DFT results

Q: What does rigid-ion Morse (force field) give for Mg2ZnO3 [P-3m1]?
A: The modulus of rigidity (Hill average) is 104.6 GPa, the E_VRH is 261.7 GPa, the stiffness matrix element C11 is 317.6 GPa, the stiffness matrix element C12 is 106.7 GPa, the stiffness matrix element C13 is 101.2 GPa and the stiffness matrix element C33 is 323.4 GPa.